DFT results

gas-phase electron-impact dissociative ionization e + CoH(CO) → CoH⁺ + CO + 2e | r²SCAN-D4//ωB97X-D3(BJ) (remark: not checked against measurements) | thermochemical threshold at 0 K 10.14 eV
pristine Cu(111), RuO4 adsorbed on a full inhibitor layer of butanethiol (bound by BuSH → C4H9S* + ½ H2; 6.1 per nm²), less one molecule per cell,, in-plane cell area 1.48 nm² | transition-state theory on optB88-vdW//r²SCAN+rVV10 (remark: not checked against measurements; its electronic state is in doubt; with estimated vibrations) | Ea(molecular desorption, 250 °C) in the Arrhenius rate law 2.55 eV | log10(k_des/s⁻¹) for molecular desorption at 150 °C -13.4 | log10(k_des/s⁻¹) for molecular desorption at 250 °C -7.6 | log10(k_des/s⁻¹) for molecular desorption at 350 °C -3.6
wurtzite ZnO (space group P63mc), interstitial Zn, charge +2 | r2SCAN meta-GGA (remark: such values missed their lab check) | initial-state O 1s BE shift vs. the perfect crystal (avg. of 3 atoms, 2.0 Å from defect center) 1.31 eV | initial-state O 1s BE shift vs. the perfect crystal (avg. of 3 atoms, 2.3 Å from defect center) 1.26 eV
polar orthorhombic (Pca21) HfO2 with Ce on 3.12% of the cation sites, stress-free, one quasi-random Hf31CeO64 cell, uniform polarization reversal with the polar and spacer layers swapping roles | r2SCAN meta-GGA (remark: not checked against measurements) | ΔE(reversed − initial), same dopant site occupancy 0.0 meV per formula unit | spontaneous polarization Ps (half the switched charge along c) 50.9 μC/cm2